ωB97M-V//ωB97X-D3(BJ) predicts that the PtI2⁻ + I dissociation channel of electron attachment to an isolated PtI3 molecule (remark: not checked against measurements; includes a large, rough spin-orbit shift) has a reaction threshold energy from thermochemistry at 0 K of -2.60 eV.
ωB97M-V//ωB97X-D3(BJ) gives bond scission in a free SnCl3(OAc) molecule to form SnCl3 and OAc (remark: not checked against measurements) a D_0 of 3.68 eV.
r²SCAN+rVV10 predicts that zirconium-substituted P21/c HfO2 (50% of cation sites) with the dopants filling adjacent cation planes in turn, the planes stacked along the polar phase's b axis (Hf16Zr16O64 cell at its equilibrium lattice parameters) (remark: not checked against measurements) has an energy difference from the polar Pca2_1 phase, E − E(Pca2_1) of -38.4 meV per formula unit.
r²SCAN-D4//ωB97X-D3(BJ) gives gaseous ZnMe (name: methylzinc) (remark: not checked against measurements) a vertical IP of 7.52 eV, an adiabatic ionisation potential (AIP) of 7.44 eV, an EA_v of 0.66 eV, an EA_ad of 0.73 eV and a VDE (anion) of 0.77 eV.